DFT results

Calculations on Re5Os2B4 [R-3m] with r2SCAN yield a heat of formation of -0.2 eV/atom.